Calculated properties

At the r2SCAN on r2SCAN+rVV10 geometries level, a substrate-free Hf0.5Zr0.5O2 film 8 cation layers thick, cut parallel to the (011) plane of the non-polar Pbcn crystal (indexed on a 4.9 × 5.7 × 5.2 Å cell, Hf and Zr in alternate planes, with 3 H2O taken up on each face per 38 Å² cell) (remark: the same calculation in r2SCAN+rVV10 missed its lab check) shows a γ_surf (mean of both faces, relative to the crystal and free H2O at 0 K) of -0.16 J m⁻² and an adsorption energy per H2O relative to the bare film (negative if favorable) of -1.505 eV.